DFT results

Formula  Space group  Case  Method  Remark  O vacancy migration barrier for 3D diffusion (machine-learning potential) [eV]
HfO4Si  I41/amd  ion: O, by: vacancy, directions: 3  a learned potential (on structures that it relaxed and DFT didn't)  here with no correction for the supercell's size  1.32
MnO3Zr  R-3  ion: O, by: vacancy, directions: 3  a learned potential (on structures that it relaxed and DFT didn't)  -  0.93
La3AlO6  Cmc21  ion: O, by: vacancy, directions: 3  a learned potential (on structures that it relaxed and DFT didn't)  -  1.89
AlLuO3 perovskite  -  ion: O, by: vacancy, directions: 3  a learned potential (on structures that it relaxed and DFT didn't)  -  0.80
inverse spinel O4SnZn2  Imma  ion: O, by: vacancy, directions: 3  a learned potential (on structures that it relaxed and DFT didn't)  -  1.92
InSbO4  P2/c  ion: O, by: vacancy, directions: 3  a learned potential (on structures that it relaxed and DFT didn't)  -  1.83